{"compound": "extra Sb atom in methyl-doped organosilicate glass (SiCOH) at one CH3 to three Si", "system": "charge -1, mean over cells' lowest sites", "method": "r2SCAN", "remark": "this method missed its lab check; the glass is a bond-switching model", "distance from Sb to its nearest atom [Å]": 2.22}
{"compound": "antimony interstitial in amorphous hydrogenated silicon, 10 at.% hydrogen", "system": "charge -1, mean over cells' lowest sites", "method": "r2SCAN", "remark": "this method missed its lab check; a learned potential made the glass", "distance from Sb to its nearest atom [Å]": 2.55}